DFT results

a-InGaZnO4 (low density, 5.24 g/cc), O atom (bonded to 1 In, 1 Ga and 1 Zn; 3.90 Å from the defect) at an O vacancy holding one H (charge +1; as H on metal; the missing O was bonded to 2 In and 2 Zn; nearest metals Zn at 1.7 Å, In at 2.3 Å, Zn at 2.4 Å, In at 2.8 Å and Zn at 4.3 Å) / HSE06 on r2SCAN geometries (remark: such values missed their lab check; a learned potential made the glass; includes a lasting rearrangement of the glass; the sign means little, as η is near 1) / ¹⁷O quadrupole coupling C_Q (eQV_zz/h): 5.38 MHz